Computed values

In the lab, HgBr2 (Cmc21) shows a density of 6.05 g/cm³ (298 K). At the HSE06+D3 level, HgBr2 (space group P-3m1) shows an a-axis lattice constant of 4.078 Å, a c-axis lattice parameter of 6.389 Å, a density ρ of 6.503 g/cm3, an average nearest-neighbour interatomic distance of 2.827 Å and a mean interlayer spacing ⟨d⟩ of 6.389 Å.
At the r2SCAN level, AuNb (space group Cmme) shows an a-axis lattice constant of 3.733 Å, a length of lattice vector b of 4.272 Å, a c-axis lattice parameter of 8.858 Å, a density ρ of 13.63 g/cm3, an average nearest-neighbour interatomic distance of 2.837 Å and a minimum interatomic distance of 2.837 Å.
At the r2SCAN level, the point defect Rh_Si (site 2 of 2) in 4H-CSi (substitution level 1/16) shows an a-axis lattice constant of 3.095 Å, a c-axis lattice parameter of 10.12 Å, an average distance from the dopant site to its 4 nearest neighbors of 2.005 Å and a relative change in volume per atom of 1.603 %.
According to r2SCAN, C₂N₅Nb₆W (space group P1) has an a-axis lattice constant of 2.961 Å, a length of lattice vector b of 6.456 Å and a c-axis lattice parameter of 8.344 Å.
At the r2SCAN level, the point defect As_O in LiNbO₂ (space group P6₃/mmc) (substitution level 1/16) shows an a-axis lattice constant of 2.951 Å, a c-axis lattice parameter of 11.19 Å and a relative change in volume per atom of 10.82 %.
According to r2SCAN, the point defect C_Ge in wurtz-stannite Ag₂CdGeS₄ (substitution level 1/4) has an a-axis lattice constant of 7.649 Å, a length of lattice vector b of 7.017 Å, a c-axis lattice parameter of 6.584 Å, an average distance from the dopant site to its 4 nearest neighbors of 1.863 Å and a relative change in volume per atom of -3.923 %.
According to r2SCAN, AgAs₂AuBa₂ (space group P-6m2) has an a-axis lattice constant of 4.598 Å and a c-axis lattice parameter of 9.071 Å.
At the r2SCAN level, the point defect Re_In in corundum-type In₂O₃ (space group R-3c) (substitution level 1/16) shows an a-axis lattice constant of 5.517 Å, a c-axis lattice parameter of 14.54 Å, an average distance from the dopant site to its 6 nearest neighbors of 2.054 Å and a relative change in volume per atom of 0.204 %.
At the r2SCAN level, C₂GeSnTi₄ (space group P-6m2) shows an a-axis lattice constant of 3.127 Å and a c-axis lattice parameter of 13.30 Å.
According to r2SCAN, the point defect Ir_Co (4-fold site) in AsCo₆MgP₃ (space group P-6m2) (substitution level 1/18) has an a-axis lattice constant of 6.643 Å, a c-axis lattice parameter of 3.376 Å, an average distance from the dopant site to its 4 nearest neighbors of 2.353 Å and a relative change in volume per atom of 1.641 %.
According to r2SCAN, Al substituting for B in NiB (space group C2/c) (1 in 16) has an a-axis lattice constant of 4.197 Å, a length of lattice vector b of 4.197 Å, a c-axis lattice parameter of 7.754 Å, an average distance from the dopant site to its 2 nearest neighbors of 2.102 Å and a relative change in volume per atom of 3.844 %.
According to r2SCAN, the point defect Br_C (next to 6 Zr) in Al₄C₅Zr₂ (space group C2/m) (substitution level 1/15) has an a-axis lattice constant of 5.876 Å, a length of lattice vector b of 3.393 Å, a c-axis lattice parameter of 13.99 Å, an average distance from the dopant site to its 6 nearest neighbors of 2.668 Å and a relative change in volume per atom of 4.359 %.
According to r2SCAN+D3(BJ), NbMo3Se8 (space group P-6m2) has an a-axis lattice constant of 3.341 Å and a c-axis lattice parameter of 25.86 Å.
According to PBEsol, the point defect N_O (next to 1 Si) in GeO₈Si₂Sn (space group P-4) (substitution level 1/16) has an a-axis lattice constant of 5.064 Å, a c-axis lattice parameter of 7.788 Å, a mean dopant–nearest-neighbour distance of 1.729 Å and a relative change in volume per atom of 0.653 %.
At the r2SCAN level, the point defect O_N in BrNZn₂ (space group Pna2₁) (substitution level 1/8) shows an a-axis lattice constant of 6.241 Å, a length of lattice vector b of 7.639 Å, a c-axis lattice parameter of 6.082 Å, an average distance from the dopant site to its 4 nearest neighbors of 1.982 Å and a relative change in volume per atom of 0.486 %.
At the r2SCAN level, the point defect Si_Al (next to 4 As) in Al₃As₂Sb (space group Pmn2₁) (substitution level 1/12) shows an a-axis lattice constant of 4.169 Å, a length of lattice vector b of 12.40 Å, a c-axis lattice parameter of 5.767 Å, an average distance from the dopant site to its 4 nearest neighbors of 2.458 Å and a relative change in volume per atom of -0.308 %.
According to r2SCAN, CuGa₃Ti₃ (space group C2/m) has an a-axis lattice constant of 10.29 Å, a length of lattice vector b of 3.114 Å, a c-axis lattice parameter of 14.04 Å, a density ρ of 6.444 g/cm3, an average nearest-neighbour interatomic distance of 2.528 Å and a conventional unit-cell parameter β of 107.6 deg.
According to r2SCAN, the point defect Bi_Ru in N₂Ru (space group Pnnm) (substitution level 1/8) has an a-axis lattice constant of 4.070 Å, a length of lattice vector b of 4.934 Å, a c-axis lattice parameter of 2.838 Å, an average distance from the dopant site to its 6 nearest neighbors of 2.284 Å and a relative change in volume per atom of 5.786 %.
At the r2SCAN level, the point defect As_Ge (site 3 of 3) in Ge₅Si₆Sn (space group P-4m2) (substitution level 1/20) shows an a-axis lattice constant of 3.981 Å, a c-axis lattice parameter of 16.81 Å, an average distance from the dopant site to its 4 nearest neighbors of 2.547 Å and a relative change in volume per atom of 0.025 %.
According to r2SCAN, Ta substituting for Nb in Nb3Mo4 (space group R-3) (8.33% Ta) has an a-axis lattice constant of 12.01 Å, a c-axis lattice parameter of 5.557 Å, an average distance from the dopant site to its 8 nearest neighbors of 2.785 Å and a relative change in volume per atom of 0.050 %.
According to r2SCAN, the point defect Al_Be in BeCd₂SeTe₂ (space group I-4m2) (substitution level 1/5) has an a-axis lattice constant of 4.314 Å, a c-axis lattice parameter of 18.96 Å, an average distance from the dopant site to its 4 nearest neighbors of 2.695 Å and a relative change in volume per atom of 2.656 %.
At the r2SCAN level, the point defect Cd_Ir in rutile IrO₂ (substitution level 1/8) shows an a-axis lattice constant of 4.529 Å, a c-axis lattice parameter of 3.196 Å, an average distance from the dopant site to its 6 nearest neighbors of 2.142 Å and a relative change in volume per atom of 2.971 %.
At the PBEsol level, the point defect Hf_Ti in Al₄Ni₂TiZn (space group C2/m) (substitution level 1/4) shows an a-axis lattice constant of 5.545 Å, a length of lattice vector b of 5.545 Å, a c-axis lattice parameter of 7.610 Å, an average distance from the dopant site to its 12 nearest neighbors of 2.824 Å and a relative change in volume per atom of 1.288 %.
Measurements on Cr3Ru (Pm-3n) find a = 4.683 Å (A15). According to r2SCAN, A15 Cr3Ru (space group Pm-3n) has an a-axis lattice constant of 4.585 Å, a density ρ of 8.856 g/cm3, an average nearest-neighbour interatomic distance of 2.360 Å and an average distance from Ru to its 12 nearest neighbors of 2.563 Å.